DFT results

DD-r2SCAN gives S on C's site next to interstitial H in C (space group Fd-3m) (net spin 0 μB at charge +1 and 1 μB at charge 0) (remark: such values missed their lab check) a vertical emission energy for radiative electron capture at charge state +1 of 1.05 eV, an E_abs for electron photoemission to the conduction band from q = 0 (vertical) of 2.01 eV, a vertical emission energy for radiative hole capture at charge state 0 of 3.57 eV and a vertical optical transition energy for hole ionization at q = +1 of 4.54 eV.

DD-r2SCAN predicts that a Cu atom occupying a La lattice site (Cu(La)) in hexagonal lanthanum(III) oxide (space group P-3m1, trigonal) (net magnetization 1 μB (q = -1), 0 μB (q = -2)) (remark: it has rearranged away from the named sites; such values missed their lab check) has a vertical emission energy for radiative electron capture at charge state -1 of 0.75 eV and an E_abs for electron photoemission to the conduction band from q = -2 (vertical) of 4.60 eV.

r²SCAN predicts that the complex formed by a Ga vacancy defect and a Ca atom occupying a Ga lattice site (Vac(Ga)–Ca(Ga)) in beta-gallia (space group C2/m, monoclinic) (on Ga bonded to 4 O at 1.84 Å on average and Ga bonded to 6 O at 2.00 Å on average, magnetization 2 μB per cell at charge 0 and 1 μB per cell at charge -1) (remark: the same atoms are lower as another defect; the spin is unsure; the host also self-traps holes; such energies were too low in their lab check) has a vertical emission energy for radiative hole capture at charge state -1 of 0.17 eV and a vertical optical transition energy for hole ionization at q = 0 of 1.93 eV.

r²SCAN gives Pt on Al's site in wurtzite AlN (space group P63mc) (net spin 1 μB at charge +2 and 2 μB at charge +1) (remark: such energies were too low in their lab check) a vertical emission energy for radiative electron capture at charge state +2 of 4.04 eV and a vertical optical transition energy for hole ionization at q = +2 of 0.87 eV.

r²SCAN predicts that As on O's site in monoclinic ZrO2 (space group P21/c) (on the O site with 3 Zr neighbours at a mean 2.09 Å, net spin 1 μB at charge +2 and 0 μB at charge +1) (remark: it has rearranged away from the named sites; one charge is never the lowest (negative U); the host also self-traps holes; such energies were too low in their lab check) has a vertical emission energy for radiative hole capture at charge state +1 of 1.09 eV and a vertical optical transition energy for hole ionization at q = +2 of 2.88 eV.

DD-r2SCAN predicts that Te on O's site in bixbyite In2O3 (space group Ia-3) (net spin 1 μB at charge +1 and 0 μB at charge 0) (remark: one charge is never the lowest (negative U); the host also self-traps holes; such values missed their lab check) has a vertical emission energy for radiative hole capture at charge state 0 of 1.43 eV.

HSE06 gives W on Si's site in 3C-SiC (space group F-43m) (net spin 1 μB at charge +1 and 2 μB at charge 0) (remark: such energies were too low in their lab check) a vertical emission energy for radiative electron capture at charge state +1 of 0.16 eV, an E_abs for electron photoemission to the conduction band from q = 0 (vertical) of 0.78 eV, a vertical emission energy for radiative hole capture at charge state 0 of 1.45 eV and a vertical optical transition energy for hole ionization at q = +1 of 2.07 eV.

r²SCAN gives the B self-interstitial (B(i)) in c-boron nitride (total magnetization (μB): 0 for q = +1, 1 for q = 0, metastable minimum for q = 0) (remark: such energies were too low in their lab check) a vertical emission energy for radiative electron capture at charge state +1 of 0.67 eV, an E_abs for electron photoemission to the conduction band from q = 0 (vertical) of 2.02 eV, a vertical emission energy for radiative hole capture at charge state 0 of 2.97 eV and a vertical optical transition energy for hole ionization at q = +1 of 4.33 eV.

r²SCAN gives a Ti vacancy defect (Vac(Ti)) in tetragonal strontium titanium oxide (space group I4/mcm, tetragonal) (net magnetization 1 μB (q = -3), 0 μB (q = -4)) (remark: one charge is never the lowest (negative U); one charge would lose its carrier to a band; depends on the cell's size; may include a distortion of the host itself; such energies were too low in their lab check) a vertical emission energy for radiative electron capture at charge state -3 of 0.88 eV and a vertical optical transition energy for hole ionization at q = -3 of 1.43 eV.

HISS gives the complex formed by a Ti atom occupying a Hf lattice site and a Mg atom occupying a Hf lattice site (Ti(Hf)–Mg(Hf)) in monoclinic hafnium dioxide (space group P2_1/c, monoclinic) (net magnetization 0 μB (q = -2), 1 μB (q = -3)) (remark: the pair isn't bound at some charges; such values missed their lab check) a vertical emission energy for radiative electron capture at charge state -2 of 0.80 eV and an E_abs for electron photoemission to the conduction band from q = -3 (vertical) of 3.16 eV.

DD-r2SCAN predicts that the O self-interstitial (O(i)) in ordered Hf0.5Zr0.5O2 (space group Pc, monoclinic) (total magnetization (μB): 0 for q = +2, 1 for q = +1, metastable minimum for q = +1) (remark: one charge is never the lowest (negative U); such values missed their lab check) has a vertical emission energy for radiative electron capture at charge state +2 of 0.76 eV.

DD-r2SCAN predicts that a Ti atom occupying a Ga lattice site (Ti(Ga)) in zinc-blende gallium monophosphide (net magnetization 0 μB (q = +1), 1 μB (q = 0)) (remark: such values missed their lab check) has a vertical emission energy for radiative electron capture at charge state +1 of 1.54 eV, an E_abs for electron photoemission to the conduction band from q = 0 (vertical) of 1.82 eV, a vertical emission energy for radiative hole capture at charge state 0 of 0.53 eV and a vertical optical transition energy for hole ionization at q = +1 of 0.82 eV.

HSE06 gives a vacancy of Zn next to interstitial H in wurtzite ZnO (space group P63mc) (net spin 2 μB at charge +1 and 1 μB at charge 0) (remark: such energies were too low in their lab check) a vertical emission energy for radiative electron capture at charge state +1 of 1.53 eV and a vertical optical transition energy for hole ionization at q = +1 of 1.01 eV.

HISS predicts that the complex formed by an interstitial F atom and an Al atom occupying a Si lattice site (F(i)–Al(Si)) in alpha-quartz silicon(IV) oxide (net magnetization 1 μB (q = -1), 0 μB (q = -2)) (remark: it has rearranged away from the named sites; the pair isn't bound at some charges; such values missed their lab check) has a vertical emission energy for radiative electron capture at charge state -1 of 2.70 eV, an E_abs for electron photoemission to the conduction band from q = -2 (vertical) of 6.59 eV, a vertical emission energy for radiative hole capture at charge state -2 of 2.39 eV and a vertical optical transition energy for hole ionization at q = -1 of 6.28 eV.

DD-r2SCAN predicts that Ge on Si's site next to In on Si's site in diamond cubic Si (space group Fd-3m) (net spin 1 μB at charge 0 and 0 μB at charge -1) (remark: such values missed their lab check) has a vertical emission energy for radiative electron capture at charge state 0 of 0.86 eV and a vertical optical transition energy for hole ionization at q = 0 of 0.29 eV.

DD-r2SCAN gives S on N's site next to a vacancy of Ga in wurtzite GaN (space group P63mc) (net spin 3 μB at charge +1 and 2 μB at charge 0, in a metastable form at charge 0) (remark: the spin is unsure; such values missed their lab check) a vertical emission energy for radiative electron capture at charge state +1 of 1.59 eV, an E_abs for electron photoemission to the conduction band from q = 0 (vertical) of 2.86 eV, a vertical emission energy for radiative hole capture at charge state 0 of 0.83 eV and a vertical optical transition energy for hole ionization at q = +1 of 2.11 eV.

DD-r2SCAN gives the complex formed by a Ga vacancy defect and a Hf atom occupying an In lattice site (Vac(Ga)–Hf(In)) in indium gallium zinc oxide (InGaZnO4) (space group P2/m, monoclinic) (cation-ordered model, 6-fold O-coordinated In site, mean neighbour distance 2.19 Å, spin moment 1 μB at charge +1 and 2 μB at charge 0, higher-energy local minimum at charge +1) (remark: may be a broken-symmetry spin state; one charge is never the lowest (negative U); such values missed their lab check) a vertical emission energy for radiative electron capture at charge state +1 of 1.80 eV, an E_abs for electron photoemission to the conduction band from q = 0 (vertical) of 4.04 eV and a vertical optical transition energy for hole ionization at q = +1 of 2.29 eV.

r²SCAN gives a S atom occupying an O lattice site (S(O)) in tetragonal rutile tin(IV) oxide (net magnetization 1 μB (q = +5), 0 μB (q = +4)) (remark: one charge is never the lowest (negative U); the same atoms are lower as another defect; it has rearranged away from the named sites; an unsure charge correction; one charge would lose its carrier to a band; such energies were too low in their lab check) a vertical emission energy for radiative electron capture at charge state +5 of 0.49 eV and a vertical optical transition energy for hole ionization at q = +5 of 1.29 eV.

DD-r2SCAN predicts that a Mg atom occupying a Ge lattice site (Mg(Ge)) in quartz-type germanium oxide (net magnetization 1 μB (q = +1), 0 μB (q = 0)) (remark: it has rearranged away from the named sites; the same atoms are lower as another defect; such values missed their lab check) has a vertical emission energy for radiative electron capture at charge state +1 of 3.33 eV, an E_abs for electron photoemission to the conduction band from q = 0 (vertical) of 6.34 eV, a vertical emission energy for radiative hole capture at charge state 0 of 1.48 eV and a vertical optical transition energy for hole ionization at q = +1 of 4.50 eV.

DD-r2SCAN gives the complex formed by an interstitial H atom and a Mg atom occupying an Al lattice site (H(i)–Mg(Al)) in alpha-aluminium oxide (total magnetization (μB): 1 for q = +1, 0 for q = 0, metastable minimum for q = +1) (remark: one charge is never the lowest (negative U); such values missed their lab check) a vertical emission energy for radiative electron capture at charge state +1 of 6.96 eV and a vertical optical transition energy for hole ionization at q = +1 of 3.19 eV.

HISS gives a F atom occupying an O lattice site (F(O)) in cubic yttrium(III) oxide (space group Ia-3, cubic) (total magnetization (μB): 1 for q = 0, 0 for q = -1, metastable minimum for q = 0) (remark: it has rearranged away from the named sites; the host also self-traps holes; such values missed their lab check) a vertical emission energy for radiative hole capture at charge state -1 of 4.46 eV and a vertical optical transition energy for hole ionization at q = 0 of 6.19 eV.

DD-r2SCAN predicts that the complex formed by an interstitial O atom and a P atom occupying a Si lattice site (O(i)–P(Si)) in beta-trisilicon tetranitride (total magnetization (μB): 1 for q = -2, 0 for q = -3, metastable minimum for q = -2) (remark: it has rearranged away from the named sites; one charge is never the lowest (negative U); such values missed their lab check) has a vertical emission energy for radiative electron capture at charge state -2 of 1.64 eV, an E_abs for electron photoemission to the conduction band from q = -3 (vertical) of 4.35 eV, a vertical emission energy for radiative hole capture at charge state -3 of 2.61 eV and a vertical optical transition energy for hole ionization at q = -2 of 5.31 eV.

DD-r2SCAN predicts that the complex formed by an As vacancy defect and a C atom occupying an As lattice site (Vac(As)–C(As)) in zinc-blende gallium monoarsenide (net magnetization 0 μB (q = +2), 1 μB (q = +1)) (remark: one charge is never the lowest (negative U); such values missed their lab check) has a vertical emission energy for radiative electron capture at charge state +2 of 0.58 eV and a vertical optical transition energy for hole ionization at q = +2 of 0.77 eV.

DD-r2SCAN gives a Ru atom occupying a Ti lattice site (Ru(Ti)) in rutile titanium(IV) oxide (space group P4_2/mnm, tetragonal) (total magnetization (μB): 3 for q = +1, 2 for q = 0, metastable minimum for q = +1) (remark: depends on the cell's size; the host also self-traps holes; such values missed their lab check) a vertical emission energy for radiative hole capture at charge state 0 of 0.88 eV and a vertical optical transition energy for hole ionization at q = +1 of 2.55 eV.

HSE06 gives an interstitial H atom (H(i)) in cuprite dicopper oxide (total magnetization (μB): 1 for q = 0, 0 for q = -1, metastable minimum for q = -1) (remark: such energies were too low in their lab check) a vertical emission energy for radiative electron capture at charge state 0 of 0.19 eV, an E_abs for electron photoemission to the conduction band from q = -1 (vertical) of 0.54 eV, a vertical emission energy for radiative hole capture at charge state -1 of 1.49 eV and a vertical optical transition energy for hole ionization at q = 0 of 1.84 eV.